Computed values

Stillinger-Weber (force field) run on tetragonal ordered Cd0.5Zn0.5S (space group P-4m2), under biaxial strain of +1.5% in the (001) plane finished: volume per atom = 22.5 Å³/atom
DFT-LDA run on Zr3CN (space group R3c), +1.2% biaxial strain in the (0001) plane finished: volume per atom = 14.6 Å³/atom